At the r²SCAN+U+rVV10 level, TlNiBr3 in Pnma shows an occupation n_6s per Tl atom of 1.9, an occupied Tl 6s band center relative to the valence band maximum of -3.74 eV, an occupation n_6p per Tl atom of 0.9, an occupation n_3d per Ni atom of 8.3, an occupied Ni 3d band center relative to the valence band maximum of -4.08 eV and an occupation n_4p per Br atom of 5.4.